Compound & Symmetry & System & Method & Remark & Result \\
\hline
bare W(110) & - & reaction Hf(MeCp)2Me(OMe) → Hf(MeCp)2(OMe)* + Me* (Hf(MeCp)2Me(OMe) = methoxo(methyl)bis(methylcyclopentadienyl)hafnium), 1.13 nm² cell & rev-vdW-DF2//r2SCAN+rVV10 & r2SCAN+rVV10 missed its lab check on barriers; a lower path may exist; crowded by its periodic images; the saddle may be that of another motion & ΔETS (vs. separated reactants) -2.54 eV \\
Σ21 (541)[-111] symmetric tilt grain boundary in bcc Fe & - & - & r2SCAN & r2SCAN probably overstates its magnetism & radius of the largest empty sphere, measured to the nearest atom center 1.74 angstrom \\
a-HfO2 with a surface OH coverage of 6.7 per nm² & - & reaction C3H9OSi* + H* → C3H10OSi at a full inhibitor layer of chlorotrimethylsilane (bound by SiMe3Cl + H* → SiC3H9* + HCl; 2.5 per nm²), 1.19 nm² cell & transition-state theory on ωB97M-V//r2SCAN+rVV10 & r2SCAN+rVV10 missed its lab check on layers' densities and losses; one patch of a glass that a learned potential made & log10 of the net turnover frequency in s⁻¹ at 150 °C, neglecting competing reactions -8.8; log10 of the net turnover frequency in s⁻¹ at 250 °C, neglecting competing reactions -3.6; log10 of the net turnover frequency in s⁻¹ at 350 °C, neglecting competing reactions -0.2; log10 of the net turnover frequency in s⁻¹ at 450 °C, neglecting competing reactions 2.3 \\
gaseous CrH⁺ & - & quintet, cation of: chromium monohydride & ωB97X-D3(BJ) & - & net atomic charge of chromium in the Hirshfeld scheme 1.08 e; net atomic charge of hydrogen in the Hirshfeld scheme -0.08 e; Hirshfeld atomic spin population of chromium 4.11; Hirshfeld atomic spin population of hydrogen -0.11 \\
a-InGaZnO4 model prepared by cooling at 3 K/ps & - & O atom (bonded to 2 In and 1 Zn; 3.81 Å from the defect) at interstitial H (charge +1; as a hydroxyl; nearest metals Zn at 2.6 Å, Ga at 2.6 Å, Zn at 2.7 Å, In at 2.8 Å and In at 3.2 Å) & r2SCAN & such values missed their lab check; a learned potential made the glass; includes a lasting rearrangement of the glass & electric quadrupole coupling constant C_Q of the O-17 nucleus 5.33 MHz; asymmetry parameter η of the electric field gradient tensor 0.38 \\
β-Si3N4(0001) with 6.0 surface NH2 and 6.0 surface NH species per square nanometre & - & reaction N-MoF5* + NH3 → N-MoF4(NH2)* + HF (co-reactant's ligand exchange; following N-H* + MoF6 → N-MoF5* + HF; the grafted Mo is bonded to one N of the surface; one surface proton has also moved), 1.50 nm² cell & r2SCAN+rVV10 & - & r(Mo-N), bond formed, in the product geometry 1.95 angstrom \\
bare Ru(0001) & - & reaction HfCpCl3 → Hf(C5H5)Cl2* + Cl* (HfCpCl3 = trichloro(cyclopentadienyl)hafnium) at a full inhibitor layer of butanethiol (bound by BuSH → C4H9S* + ½ H2; 5.7 per nm²), less one molecule per cell,, 1.57 nm² cell, gas at 10 Pa & transition-state theory on r2SCAN+rVV10 & not checked against measurements; from a constrained structure, not a true saddle; the inhibitors move aside, over an unknown barrier; the top may be a constrained point on the way into the layer; with estimated vibrations & log10(A / s⁻¹) for the reaction from the adsorbed state at 250 °C 12.1; log10(k/s⁻¹) from the adsorbed state at 250 °C -0.2 \\
parallel bilayer of WS2 with its upper layer shifted 1/6 of the cell's long diagonal from AbA AbA stacking & - & under a vertical pressure of 1 GPa, sites lettered from the bottom, anions in capitals, AbA BcB is at 1/3 & r2SCAN+rVV10 & not checked against measurements & energy (enthalpy) difference with respect to the AbA BcB configuration 59.25 meV per unit cell; spacing of the atomic planes bounding the van der Waals gap 3.341 angstrom; potential step (top vacuum minus bottom vacuum) -12.1 mV \\
non-crystalline In-Zn oxide of metal composition In:Zn = 1:2 & - & O atom (bonded to 1 In and 3 Zn; 3.05 Å from the defect) at an O vacancy holding one H (charge +1; as H on metal; the missing O was bonded to 1 In and 3 Zn; nearest metals Zn at 1.6 Å, Zn at 2.3 Å, In at 2.3 Å, Zn at 2.9 Å and Zn at 3.6 Å) & r2SCAN & such values missed their lab check; a learned potential made the glass; includes a lasting rearrangement of the glass & electric quadrupole coupling constant C_Q of the O-17 nucleus -2.21 MHz; asymmetry parameter η of the electric field gradient tensor 0.49 \\
a free-standing (10-10) film of 5 cation layers cut from wurtzite (P63mc) ZnO & - & bare & r2SCAN+rVV10 & not checked against measurements & ratio of mid-film to bulk polar displacement along the bulk polar direction 101 %; absolute in-plane polar displacement of the cations with respect to the anions at mid-film 0.631 angstrom; magnitude of the cation off-centring relative to the anions, perpendicular to the surface, at the centre of the film 0.000 angstrom \\
the reaction SiF3I* → SiF2I* + F* on Si-terminated PtSi(011) (axes b < a < c) & - & - & rev-vdW-DF2 & this method missed its lab check; further bonds break past the saddle & reaction barrier measured from the adsorbed reactant 0.78 eV; ETS relative to the gas-phase reactant 0.44 eV \\
cubic Y2O3 & Ia-3 & F on O's site next to interstitial H, in its lowest form at each charge & r2SCAN & the supercell may bias an open shell's anisotropy; not checked against measurements & minimum dE_f/dε over defect orientations for biaxial tensile strain in the (001) plane, q = -1, EF at the VBM -70 meV/%; largest (most positive) strain derivative of the formation energy among defect orientations, (001) biaxial tension, charge state -1, Fermi level at the valence band maximum -43 meV/%; lowest slope of formation energy vs. tensile strain among defect orientations, uniaxial stress along [110], charge -1, Fermi level at the valence band maximum -39 meV/%; maximum strain derivative of the defect formation energy over orientations, uniaxial tension along [110], charge state -1, Fermi level at the VBM 5 meV/% \\
HfO2/SiO2 on Si(001) (model 2) & - & Si atom (bonded to 3 Si at 2.31 to 2.35 Å; 0.0 Å from the defect's centre; 0.8 Å into the Si from the Si/SiO2 interface at the channel's upper face) at a Si dangling bond (backed by three Si) (charge 0; spin moment 1 μB; 0.8 Å into the Si from the Si/SiO2 interface at the channel's upper face) in a stack & HSE06 & one small model of the interface & ground-state intrinsic atomic orbital charge q_IAO of Si -0.04 e \\
gas-phase reaction LaCp2(OEt) → LaCp2 + OEt & - & - & a collision-limit estimate on ωB97M-V//PBE0-D3(BJ) & not checked against measurements & log10 of an upper bound on the high-pressure rate constant in s⁻¹ at 200 °C -34.4; log10 of an upper bound on the high-pressure rate constant in s⁻¹ at 300 °C -25.2; log10 of an upper bound on the high-pressure rate constant in s⁻¹ at 400 °C -18.7 \\
amorphous mixed oxide of indium, gallium and zinc in the atomic proportions 5:1:3 & - & O atom (bonded to 1 In, 1 Ga and 1 Zn; 2.99 Å from the defect) at interstitial H (charge -1; as a hydroxyl; nearest metals Zn at 2.5 Å, Zn at 2.6 Å, Zn at 2.6 Å, In at 2.9 Å and In at 2.9 Å) & r2SCAN & such values missed their lab check; a learned potential made the glass; metals trap two of the electrons, and in HSE06 such forms are almost never as stable as charge +1; includes a lasting rearrangement of the glass & electric quadrupole coupling constant C_Q of the O-17 nucleus 4.62 MHz; asymmetry parameter η of the electric field gradient tensor 0.48 \\
orthorhombic Pca2_1 ZrO2:Y (6.25% of cation sites) with compensating vacancies on 1.56% and additional uncompensated vacancies on 1.56% of the O sites & - & stress-free, one quasi-random Zr30Y2O62 cell, uniform polarization reversal with oxygen crossing the cation planes, through Pbcm & HSE06 on r2SCAN+rVV10 geometries & not checked against measurements & switching barrier Eb 164.7 meV per formula unit \\
Ag on W's site in amorphous W2N & - & mean over sites & RPBE on r2SCAN geometries & not checked against measurements; a learned potential made the glass & energy of substitution with Ag and W chemical potentials taken from the bulk elements 1.40 eV \\
zinc-blende indium monophosphide & - & indium vacancy (V_In), charge -1, spin 1, about C2v symmetry, nucleus: P with 3 In at 2.56 Å, with the most spin, mean of 2 alike & DD-PBE0 on HSE06 geometries & a lower, rearranged state exists; the ground state is unsure; the isotropic part lacks core polarization & ³¹P Fermi contact hyperfine constant 119 MHz; ³¹P dipolar HFC A_dip (A∥ = A_iso + 2A_dip) 107 MHz \\
the gas-phase dissociation Fe(OH)⁻ → Fe + OH⁻ & - & - & ωB97M-V//ωB97X-D3(BJ) & not checked against measurements & energy change on dissociation at 0 K 2.83 eV \\
clean (110) surface of molybdenum & - & Mo(CO)6 adsorbed on a full inhibitor layer of butyl(dimethylamino)dimethylsilane (bound by SiMe2(nBu)(NMe2) → SiC8H20N* + ½ H2; 2.0 per nm²), less one molecule per cell,, 1.54 nm² cell, gas at 10 Pa & transition-state theory on rev-vdW-DF2//r2SCAN+rVV10 & not checked against measurements; with estimated vibrations & log10 of the fractional coverage of physisorbed or chemisorbed intact molecules in equilibrium with the gas at 250 °C, not counting reactions -11.8 \\
neutral Na atom interacting with a second neutral Na atom in vacuum & - & lowest electronic state found, relative to the separate atoms & scalar-relativistic PBE0 & not checked against measurements & interatomic potential at 1.4 Å 5.810 eV; interatomic potential at 1.5 Å 3.976 eV; interatomic potential at 1.6 Å 2.774 eV; interatomic potential at 1.8 Å 1.357 eV; interatomic potential at 2 Å 0.558 eV; interatomic potential at 2.2 Å 0.045 eV \\
reaction Rh(acac)(cod)* → Rh(cyclo[CH2CH2CHCHCH2CHCHCH])(acac)* + H* on Rh(211) & - & acac: acetylacetonate, cod: 1,5-cyclooctadiene & r2SCAN+rVV10//rev-vdW-DF2 & the same calculation in rev-vdW-DF2 missed its lab check; the slab's lower magnetic state isn't used & reaction barrier measured from the adsorbed reactant 0.55 eV; ETS relative to the gas-phase reactant -3.07 eV \\
bis(1-dimethylamino-2-methyl-2-propoxo)germanium adsorbed on hydroxylated α-Al2O3(0001), with 15.3 bridging OH per nm² & - & coverage 0.73 per nm², intact & RPBE-D3//r2SCAN+rVV10 & not checked against measurements & ΔE_ads (negative means binding) -1.32 eV \\
wurtzite AlN with In on 16.7% of the cation sites, with the dopants confined to every second basal plane & - & stress-free, Al40In8N48 cell, uniform polarization reversal through the layered hexagonal structure & r2SCAN & the same calculation in r2SCAN+rVV10 missed its lab check; real films switch at far lower fields & theoretical intrinsic coercivity from the steepest slope of the polarization-reversal path, forward 39.5 MV/cm; intrinsic coercive field from the maximum slope of the switching path, backward 38.9 MV/cm \\
decomposition of chemisorbed or physisorbed Hf(NH2)I2 to surface-bound Hf(NH2)I and I on Hf/N-terminated HfN(100) & - & - & RPBE//rev-vdW-DF2 & - & reaction barrier measured from the adsorbed reactant 0.09 eV \\
monoclinic ZrO2 & P21/c & interstitial H next to interstitial H, in its lowest form at each charge & r2SCAN & not checked against measurements & P_min (q = 0), lowest principal value of the elastic dipole tensor Pij (P > 0 for expansion) 3.2 eV; P2 (q = 0), elastic dipole tensor eigenvalue with P1 ≤ P2 ≤ P3 (positive for expansion) 4.2 eV; largest eigenvalue of the defect force-dipole tensor at charge 0 (positive when the defect expands the lattice) 6.8 eV \\
a-SiO2 with a surface OH coverage of 4.1 per nm² & - & reaction O-H* + SiH(NMe2)3 → O-SiH(NMe2)2* + HNMe2 (SiH(NMe2)3 = tris(dimethylamino)silane) at a full inhibitor layer of (dimethylamino)trimethylsilane (bound by SiMe3(NMe2) + H* → SiC3H9* + C2H7N; 2.8 per nm²), less one molecule per cell,, 1.45 nm² cell & rev-vdW-DF2//r2SCAN+rVV10 & not checked against measurements; one patch of a glass that a learned potential made; the slab has a lower form & ΔE, separated reactants → separated products -0.79 eV \\
gas-phase reaction Ir(C5Me5)(cod) → Ir(C5Me5) + cod & - & cod: 1,5-cyclooctadiene & a collision-limit estimate on ωB97M-V//PBE0-D3(BJ) & not checked against measurements & log10 of an upper bound on the high-pressure rate constant in s⁻¹ at 200 °C -32.1; log10 of an upper bound on the high-pressure rate constant in s⁻¹ at 300 °C -22.7; log10 of an upper bound on the high-pressure rate constant in s⁻¹ at 400 °C -16.1 \\
gaseous In(OEt)3⁺ & - & doublet, cation of: triethoxoindium & ωB97X-D3(BJ) & - & smallest indium–oxygen internuclear separation (central atom to ligand) 1.917 angstrom; longest In–O distance from the central atom to a ligand 2.248 angstrom; minimum bond angle θ(O–In–O) 94 °; ∠(O–In–O)_max 169 ° \\
the gas-phase reaction Nb((CH3)3CN)(N(CH3)2)3 → Nb(CH3C(CH3)N)(N(CH3)2)3 + CH3 & - & - & r2SCAN+rVV10//PBE0-D3(BJ) & not checked against measurements & enthalpy of reaction at 298 K 248.7 kJ/mol \\
the gas-phase reaction GeH3(OtBu) → GeH3(OH) + Me2C=CH2 & - & - & CCSD(T)//PBE0-D3(BJ) & not checked against measurements & enthalpy of reaction at 298 K 58.5 kJ/mol \\
clean Ge(001)-(2×1) & - & reaction Sb (second layer) + Ge (top layer) → Sb (top layer) + Ge (second layer) (direct exchange between the top two layers; the two bonded atoms swap places directly, with no adatom or vacancy to help), 2.56 nm² cell & HSE06-D3(BJ)//r2SCAN+rVV10 & not checked against measurements; a bare dimer is flat rather than buckled in some state; its electronic state is in doubt; the reference surface relaxed to a lower form & activation barrier 1.51 eV; reverse activation energy 2.04 eV; overall reaction barrier, maximum energy rise from any state to a subsequent state 1.51 eV \\